Relaxed structures from a DFT study of Si on Sb's site at the Sb core of the 30° Shockley partial in GaSb (F-43m)

They can include metastable forms and reference structures, such as a clean host or a free molecule. Learned potentials proposed many of the starting structures, and made any amorphous part.

The defect in the dipole's cell (Ga288Sb287Si), relaxed in r2SCAN:
576
Lattice="23.1983 -21.2788 1.0439 21.9976 21.2788 -0.9209 0 0 17.3492" pbc="T T T"
Sb 13.516 10.179 -0.388
Ga 31.091 11.105 -0.314
Sb 18.599 6.629 -0.198
Sb 26.133 6.63 -0.165
Ga 21.109 7.507 -0.164
Ga 28.63 7.518 -0.222
Sb 21.084 10.164 -0.178
Sb 28.607 10.172 -0.229
Ga 23.591 11.044 -0.174
Ga 16.042 11.052 -0.25
Sb 16.071 13.718 -0.22
Ga 26.095 14.586 -0.168
Sb 23.707 3.085 -0.078
Ga 18.657 3.972 -0.126
Ga 26.201 3.975 -0.105
Sb 23.594 13.702 -0.136
Ga 18.594 14.595 -0.147
Sb 26.131 17.242 -0.087
Sb 18.663 17.255 -0.057
Ga 21.187 18.152 -0.031
Ga 16.426 0.423 0.06
Ga 23.823 0.431 0.053
Sb 13.999 -0.546 0.151
Ga 13.822 -3.235 0.317
Ga 29.064 -3.096 0.265
Sb 31.693 -7.503 0.434
Sb 34.228 -3.877 0.434
Ga 11.617 -6.582 0.5
Ga 34.211 -6.564 0.536
Si 11.616 -4.199 0.496
Sb 9.127 -7.543 0.638
Ga 6.627 -3.149 0.768
Ga 36.774 -3.036 0.929
Sb 6.658 -0.465 0.931
Ga 4.227 0.476 1.045
Sb 44.601 -0.459 1.181
Ga 42.125 0.447 1.249
Sb 4.573 3.119 1.305
Sb 36.936 -0.391 1.411
Ga 7.131 3.981 1.374
Sb 7.184 6.645 1.48
Ga 37.318 4.061 1.623
Sb 37.354 6.7 1.661
Ga 9.719 7.498 1.692
Sb 12.357 3.033 1.83
Sb 34.833 3.221 1.828
Ga 32.362 7.575 1.799
Sb 32.344 10.212 1.823
Ga 12.256 11.096 1.753
Ga 14.859 3.969 1.948
Sb 14.809 6.631 1.862
Sb 29.889 6.639 1.936
Sb 17.31 10.175 1.933
Ga 27.345 11.041 1.946
Sb 10.374 -0.725 1.998
Ga 29.948 3.983 2.006
Sb 22.372 6.624 2.014
Ga 17.326 7.514 1.955
Ga 24.874 7.505 2.004
Sb 24.845 10.159 1.991
Ga 19.826 11.051 1.987
Sb 19.841 13.712 2.026
Sb 27.34 13.691 1.979
Ga 22.353 14.595 2.043
Sb 32.52 -0.435 2.132
Sb 19.935 3.087 2.066
Sb 27.463 3.09 2.067
Ga 22.437 3.968 2.077
Sb 22.408 17.253 2.133
Ga 24.917 18.148 2.106
Sb 25.128 -0.454 2.212
Ga 12.722 0.42 2.245
Ga 20.083 0.436 2.243
Ga 27.621 0.435 2.169
Ga 22.769 -17.266 2.348
Sb 17.597 -0.456 2.286
Sb 20.266 -18.166 2.383
Sb 22.836 -14.61 2.433
Ga 25.348 -13.725 2.442
Ga 22.826 -6.642 2.441
Sb 22.764 -3.987 2.371
Ga 10.444 -3.369 2.442
Ga 17.715 -3.113 2.389
Ga 25.267 -3.107 2.376
Ga 17.849 -13.703 2.496
Sb 17.851 -11.054 2.522
Sb 25.37 -11.066 2.475
Ga 20.35 -10.174 2.476
Ga 27.886 -10.187 2.521
Sb 20.325 -7.521 2.457
Sb 27.878 -7.527 2.494
Ga 15.297 -6.652 2.543
Sb 15.23 -4.004 2.451
Sb 30.352 -3.979 2.478
Ga 32.862 -3.053 2.531
Ga 30.393 -6.639 2.576
Sb 32.942 -11.099 2.686
Ga 12.843 -10.184 2.65
Sb 12.811 -7.544 2.652
Sb 35.477 -7.502 2.74
Ga 34.81 0.708 2.664
Ga 7.833 -6.702 2.805
Sb 7.904 -4.064 2.866
Ga 38.01 -6.654 2.981
Ga 8.138 0.43 2.983
Sb 38.067 -3.991 3.072
Ga 40.616 -3.127 3.164
Sb 3.055 -0.461 3.216
Ga 0.584 0.454 3.286
Sb 40.891 -0.471 3.402
Ga 38.423 0.396 3.509
Sb 8.439 3.053 3.527
Sb 38.54 3.088 3.736
Ga 36.11 7.575 3.845
Ga 11.001 3.879 3.92
Sb 10.996 6.571 3.893
Ga 33.628 4.176 3.987
Sb 33.59 6.783 3.98
Ga 13.514 7.498 4.004
Sb 13.517 10.179 3.95
Ga 31.097 11.066 4.017
Sb 18.596 6.628 4.14
Ga 28.635 7.521 4.111
Sb 28.601 10.171 4.106
Ga 16.039 11.06 4.089
Sb 16.06 13.728 4.122
Sb 16.146 3.084 4.16
Sb 31.209 3.094 4.158
Ga 18.659 3.969 4.215
Ga 26.202 3.97 4.23
Sb 26.141 6.626 4.169
Ga 21.107 7.507 4.174
Sb 21.088 10.166 4.157
Ga 23.596 11.049 4.162
Sb 23.609 13.709 4.198
Ga 18.585 14.596 4.197
Ga 26.115 14.595 4.163
Sb 26.181 17.255 4.237
Ga 31.277 0.412 4.311
Sb 23.71 3.086 4.256
Sb 18.643 17.256 4.296
Ga 21.164 18.151 4.314
Sb 21.386 -0.452 4.396
Sb 28.806 -0.454 4.393
Ga 16.28 0.435 4.426
Ga 23.873 0.433 4.373
Sb 24.003 -18.161 4.511
Ga 26.526 -17.263 4.524
Ga 21.494 -3.107 4.528
Sb 13.783 -0.49 4.534
Ga 19.023 -17.269 4.57
Sb 19.085 -14.612 4.647
Sb 26.599 -14.605 4.615
Ga 21.585 -13.723 4.609
Sb 21.6 -11.065 4.641
Ga 24.106 -10.183 4.639
Sb 24.088 -7.526 4.62
Ga 26.598 -6.65 4.647
Ga 19.07 -6.644 4.628
Sb 19.001 -3.991 4.553
Sb 26.541 -3.994 4.568
Ga 13.999 -3.146 4.637
Ga 29.048 -3.1 4.609
Ga 29.124 -13.727 4.68
Sb 29.158 -11.061 4.704
Ga 16.603 -10.177 4.702
Sb 16.578 -7.53 4.688
Sb 14.112 -11.069 4.785
Ga 31.684 -10.179 4.827
Sb 31.699 -7.501 4.77
Ga 11.56 -6.642 4.833
Sb 11.504 -3.977 4.811
Sb 34.247 -3.879 4.769
Ga 34.22 -6.565 4.869
Sb 9.078 -7.567 4.964
Ga 6.704 -3.152 5.074
Ga 36.818 -3.079 5.246
Sb 6.926 -0.481 5.201
Ga 34.898 0.703 5.178
Ga 4.428 0.449 5.332
Sb 44.514 -0.459 5.553
Ga 42.035 0.45 5.637
Sb 4.601 3.108 5.63
Sb 37.183 -0.461 5.694
Ga 7.146 3.975 5.688
Sb 7.195 6.641 5.803
Ga 37.344 4.067 5.917
Sb 37.363 6.705 5.992
Ga 9.726 7.498 6.022
Sb 34.875 3.201 6.077
Ga 12.256 11.098 6.091
Sb 12.32 3.021 6.187
Sb 14.797 6.617 6.205
Ga 32.355 7.58 6.183
Sb 32.341 10.215 6.183
Ga 14.844 3.948 6.293
Ga 29.938 3.986 6.306
Sb 22.375 6.625 6.348
Sb 29.881 6.641 6.276
Ga 17.318 7.505 6.292
Ga 24.877 7.503 6.337
Sb 17.308 10.168 6.267
Sb 24.843 10.157 6.327
Ga 19.826 11.046 6.323
Ga 27.343 11.035 6.286
Sb 27.332 13.685 6.323
Sb 32.746 -0.378 6.413
Sb 19.944 3.09 6.402
Sb 27.455 3.089 6.407
Ga 22.444 3.97 6.414
Sb 19.848 13.706 6.358
Ga 22.36 14.594 6.374
Ga 24.936 18.154 6.424
Ga 20.116 0.439 6.539
Sb 22.424 17.253 6.456
Sb 17.637 -0.458 6.558
Sb 25.092 -0.458 6.578
Ga 27.571 0.434 6.552
Sb 20.25 -18.164 6.727
Ga 22.759 -17.264 6.69
Sb 22.758 -3.989 6.712
Ga 17.748 -3.112 6.719
Ga 25.261 -3.11 6.716
Sb 22.83 -14.607 6.773
Ga 17.856 -13.702 6.829
Ga 25.341 -13.717 6.782
Sb 25.371 -11.058 6.812
Ga 20.351 -10.174 6.816
Sb 20.324 -7.521 6.801
Sb 27.887 -7.516 6.831
Ga 22.825 -6.643 6.783
Sb 15.269 -4.013 6.799
Sb 30.375 -3.957 6.809
Ga 12.571 0.412 6.755
Sb 17.854 -11.054 6.863
Ga 27.889 -10.178 6.86
Ga 15.319 -6.665 6.862
Ga 30.407 -6.623 6.91
Ga 32.891 -3.014 6.852
Sb 32.944 -11.1 7.022
Ga 12.852 -10.217 6.962
Sb 12.835 -7.579 6.953
Sb 35.472 -7.5 7.082
Ga 10.319 -3.267 7.112
Ga 7.83 -6.726 7.16
Ga 38.002 -6.65 7.333
Sb 7.825 -4.086 7.251
Sb 38.048 -3.985 7.44
Ga 40.591 -3.114 7.517
Sb 3.114 -0.452 7.476
Ga 7.945 0.473 7.492
Ga 0.638 0.455 7.563
Sb 10.294 -0.676 7.747
Sb 40.768 -0.45 7.799
Ga 38.28 0.488 7.948
Sb 8.397 3.087 7.884
Sb 38.51 3.148 8.088
Sb 10.985 6.579 8.235
Ga 36.111 7.57 8.184
Ga 10.98 3.891 8.273
Ga 33.642 4.013 8.3
Sb 33.626 6.669 8.307
Ga 13.509 7.5 8.343
Sb 13.517 10.18 8.287
Sb 28.594 10.158 8.446
Ga 16.043 11.053 8.425
Ga 31.079 11.07 8.361
Sb 16.166 3.084 8.497
Sb 31.176 3.122 8.485
Ga 18.668 3.981 8.549
Sb 18.603 6.636 8.476
Sb 26.129 6.624 8.51
Ga 21.114 7.51 8.511
Ga 28.625 7.506 8.453
Sb 21.087 10.167 8.496
Ga 23.594 11.047 8.501
Sb 16.072 13.718 8.454
Sb 23.598 13.704 8.538
Ga 18.595 14.596 8.527
Ga 26.1 14.587 8.505
Ga 31.404 0.478 8.556
Sb 23.706 3.084 8.597
Ga 26.2 3.971 8.57
Sb 26.129 17.244 8.586
Sb 18.667 17.255 8.618
Ga 21.192 18.152 8.643
Sb 21.334 -0.452 8.749
Sb 28.91 -0.446 8.69
Ga 16.457 0.444 8.735
Ga 23.824 0.43 8.728
Sb 24.015 -18.161 8.839
Ga 26.537 -17.265 8.848
Sb 14.014 -0.486 8.825
Ga 19.019 -17.265 8.916
Sb 26.604 -14.607 8.943
Sb 18.997 -3.988 8.903
Sb 26.55 -3.985 8.903
Ga 21.491 -3.105 8.87
Ga 29.062 -3.096 8.94
Sb 19.08 -14.608 8.989
Ga 21.582 -13.721 8.95
Ga 29.131 -13.737 9.01
Sb 21.603 -11.064 8.98
Sb 29.16 -11.068 9.039
Ga 16.594 -10.183 9.041
Ga 24.109 -10.18 8.979
Sb 16.564 -7.532 9.033
Sb 24.096 -7.522 8.957
Ga 19.059 -6.643 8.968
Ga 26.607 -6.643 8.983
Ga 14.037 -3.151 8.981
Sb 14.095 -11.062 9.134
Sb 31.693 -7.502 9.109
Sb 34.228 -3.877 9.109
Ga 31.683 -10.181 9.162
Ga 11.615 -6.825 9.174
Ga 34.211 -6.564 9.21
Sb 11.624 -4.212 9.177
Sb 9.081 -7.578 9.312
Ga 6.62 -3.134 9.44
Ga 36.774 -3.036 9.604
Sb 6.658 -0.455 9.605
Ga 4.222 0.478 9.719
Sb 44.602 -0.458 9.856
Ga 42.125 0.447 9.923
Sb 4.571 3.12 9.979
Ga 7.128 3.986 10.048
Sb 36.936 -0.39 10.086
Sb 7.182 6.649 10.154
Ga 37.317 4.062 10.3
Sb 37.354 6.701 10.34
Ga 9.72 7.498 10.367
Ga 12.257 11.096 10.428
Sb 12.359 3.039 10.507
Sb 34.833 3.222 10.503
Sb 14.81 6.633 10.537
Ga 32.362 7.57 10.475
Sb 32.342 10.208 10.503
Ga 14.864 3.971 10.625
Sb 29.888 6.637 10.612
Ga 17.327 7.515 10.63
Sb 17.311 10.176 10.608
Ga 27.344 11.039 10.624
Sb 10.37 -0.684 10.677
Sb 19.938 3.09 10.742
Sb 27.462 3.089 10.742
Ga 29.948 3.982 10.681
Sb 22.372 6.624 10.689
Ga 24.874 7.505 10.68
Sb 24.844 10.159 10.666
Ga 19.827 11.052 10.662
Sb 19.843 13.712 10.7
Sb 27.338 13.69 10.657
Ga 22.355 14.595 10.718
Sb 32.52 -0.435 10.807
Ga 27.621 0.434 10.844
Ga 22.44 3.969 10.753
Sb 22.413 17.254 10.809
Ga 24.924 18.149 10.787
Sb 25.128 -0.454 10.887
Ga 12.736 0.43 10.944
Ga 20.089 0.439 10.919
Ga 22.77 -17.266 11.022
Sb 22.763 -3.986 11.05
Sb 17.603 -0.452 10.967
Sb 20.266 -18.166 11.058
Sb 22.836 -14.61 11.107
Ga 25.348 -13.725 11.117
Sb 25.37 -11.066 11.149
Sb 20.327 -7.521 11.134
Ga 22.828 -6.641 11.117
Ga 17.745 -3.107 11.074
Ga 25.267 -3.108 11.052
Ga 17.849 -13.705 11.172
Sb 17.852 -11.056 11.2
Ga 20.35 -10.175 11.151
Ga 27.886 -10.188 11.195
Sb 27.877 -7.527 11.169
Ga 15.312 -6.661 11.213
Sb 15.265 -4.007 11.165
Sb 30.351 -3.978 11.153
Ga 32.862 -3.053 11.205
Ga 12.852 -10.214 11.338
Ga 30.393 -6.639 11.251
Ga 10.352 -3.273 11.306
Ga 34.81 0.709 11.339
Sb 32.943 -11.099 11.36
Sb 12.832 -7.574 11.371
Sb 35.478 -7.501 11.414
Ga 7.835 -6.715 11.504
Sb 7.85 -4.072 11.558
Ga 38.011 -6.654 11.656
Sb 38.068 -3.991 11.746
Ga 8.118 0.447 11.668
Ga 40.618 -3.127 11.838
Sb 3.057 -0.46 11.893
Ga 0.584 0.454 11.961
Sb 40.891 -0.471 12.077
Ga 38.423 0.397 12.184
Sb 8.436 3.065 12.203
Sb 38.541 3.088 12.411
Ga 36.111 7.575 12.528
Ga 11.003 3.878 12.603
Sb 10.995 6.571 12.569
Sb 13.517 10.178 12.625
Ga 33.628 4.176 12.663
Sb 33.591 6.783 12.658
Ga 13.514 7.498 12.68
Ga 31.097 11.067 12.698
Sb 16.145 3.083 12.838
Sb 31.21 3.094 12.834
Sb 18.596 6.628 12.816
Sb 26.141 6.626 12.845
Ga 21.107 7.507 12.85
Ga 28.636 7.521 12.787
Sb 21.087 10.166 12.833
Sb 28.602 10.172 12.783
Ga 23.596 11.049 12.839
Ga 16.039 11.06 12.764
Sb 16.06 13.728 12.797
Ga 26.115 14.595 12.845
Sb 23.71 3.086 12.932
Ga 18.659 3.969 12.891
Ga 26.202 3.971 12.906
Sb 23.609 13.708 12.874
Ga 18.585 14.596 12.872
Sb 26.178 17.255 12.924
Ga 23.873 0.434 13.049
Ga 31.277 0.412 12.986
Sb 18.644 17.256 12.97
Ga 21.165 18.151 12.989
Sb 21.387 -0.452 13.074
Sb 28.806 -0.454 13.068
Ga 16.279 0.435 13.106
Sb 24.003 -18.161 13.186
Ga 19.023 -17.27 13.245
Ga 26.526 -17.262 13.2
Sb 19.001 -3.99 13.248
Sb 26.541 -3.994 13.243
Ga 21.495 -3.106 13.209
Sb 13.781 -0.489 13.227
Sb 19.085 -14.612 13.323
Sb 26.599 -14.605 13.29
Ga 21.585 -13.723 13.284
Sb 21.6 -11.065 13.317
Ga 24.106 -10.183 13.314
Sb 24.088 -7.526 13.296
Ga 26.599 -6.651 13.323
Ga 19.07 -6.643 13.304
Ga 13.998 -3.145 13.337
Ga 29.049 -3.1 13.284
Ga 29.124 -13.727 13.357
Sb 29.158 -11.061 13.379
Ga 16.602 -10.174 13.379
Sb 16.578 -7.527 13.371
Sb 31.699 -7.501 13.445
Sb 34.247 -3.879 13.443
Sb 14.114 -11.069 13.482
Ga 31.684 -10.179 13.501
Ga 11.561 -6.64 13.532
Ga 34.22 -6.565 13.544
Sb 11.508 -3.975 13.576
Sb 9.08 -7.566 13.66
Ga 6.699 -3.148 13.786
Ga 36.818 -3.08 13.919
Sb 6.924 -0.479 13.886
Ga 34.898 0.703 13.853
Ga 4.427 0.45 14.011
Sb 44.514 -0.459 14.228
Ga 42.036 0.449 14.312
Sb 4.6 3.109 14.307
Sb 37.183 -0.461 14.369
Ga 7.145 3.974 14.371
Sb 7.195 6.641 14.48
Ga 37.345 4.066 14.593
Sb 37.364 6.703 14.671
Ga 9.726 7.498 14.698
Sb 34.875 3.201 14.753
Ga 12.256 11.098 14.765
Sb 12.318 3.011 14.865
Sb 14.796 6.613 14.88
Ga 32.356 7.587 14.86
Sb 17.307 10.166 14.942
Sb 32.343 10.222 14.863
Ga 14.838 3.944 14.97
Ga 29.939 3.989 14.981
Sb 22.374 6.624 15.024
Sb 29.882 6.645 14.951
Ga 17.316 7.503 14.968
Ga 24.876 7.503 15.012
Sb 24.843 10.156 15.003
Ga 19.825 11.044 14.998
Ga 27.342 11.036 14.965
Sb 19.846 13.705 15.033
Sb 27.333 13.684 15.002
Ga 22.357 14.593 15.049
Sb 32.746 -0.378 15.088
Sb 19.942 3.088 15.078
Sb 27.456 3.09 15.082
Ga 22.442 3.969 15.089
Sb 22.421 17.252 15.133
Ga 24.931 18.153 15.106
Sb 17.632 -0.46 15.238
Ga 20.111 0.437 15.215
Ga 27.572 0.435 15.227
Sb 25.093 -0.457 15.253
Sb 20.25 -18.164 15.402
Ga 22.759 -17.264 15.365
Sb 22.83 -14.607 15.448
Sb 22.76 -3.988 15.391
Ga 17.718 -3.116 15.406
Ga 25.262 -3.11 15.391
Ga 17.856 -13.7 15.504
Ga 25.342 -13.717 15.457
Sb 17.853 -11.051 15.54
Sb 25.371 -11.059 15.487
Ga 20.351 -10.173 15.491
Ga 27.889 -10.179 15.536
Sb 20.322 -7.52 15.478
Sb 27.888 -7.516 15.506
Ga 15.302 -6.651 15.533
Ga 22.823 -6.643 15.459
Sb 15.233 -4.001 15.52
Sb 30.376 -3.957 15.484
Ga 32.892 -3.014 15.527
Ga 12.557 0.401 15.457
Ga 12.845 -10.184 15.649
Ga 30.407 -6.623 15.584
Sb 32.944 -11.1 15.696
Sb 12.819 -7.546 15.671
Sb 35.472 -7.5 15.756
Ga 7.825 -6.716 15.86
Sb 7.859 -4.081 15.939
Ga 38.002 -6.65 16.007
Ga 10.402 -3.357 15.97
Sb 38.047 -3.985 16.114
Ga 40.591 -3.115 16.191
Sb 3.114 -0.453 16.154
Ga 0.638 0.455 16.238
Ga 7.961 0.46 16.177
Sb 10.293 -0.716 16.428
Sb 40.769 -0.45 16.474
Ga 38.281 0.486 16.622
Sb 8.4 3.078 16.561
Sb 38.511 3.145 16.762
Ga 10.98 3.89 16.948
Sb 10.985 6.578 16.91
Ga 36.109 7.576 16.858
Ga 33.643 4.014 16.974
Sb 33.626 6.671 16.981
Ga 13.508 7.5 17.017
Ga 31.404 0.479 17.231
Sb 16.156 3.068 17.172
Sb 31.176 3.122 17.16
Sb 21.333 -0.452 17.423
Sb 28.911 -0.445 17.365
Sb 24.015 -18.161 17.514
Ga 26.537 -17.265 17.525
Ga 21.485 -3.105 17.545
Ga 19.019 -17.265 17.59
Sb 26.604 -14.608 17.618
Ga 21.582 -13.721 17.625
Sb 24.096 -7.523 17.632
Ga 19.049 -6.643 17.643
Sb 18.99 -3.988 17.578
Sb 26.552 -3.985 17.578
Sb 19.08 -14.607 17.663
Ga 29.132 -13.738 17.687
Sb 21.603 -11.064 17.655
Sb 29.16 -11.069 17.714
Ga 16.59 -10.173 17.716
Ga 24.11 -10.18 17.653
Sb 16.553 -7.523 17.707
Ga 26.607 -6.643 17.658
Sb 14.093 -11.055 17.808
Ga 31.683 -10.181 17.837
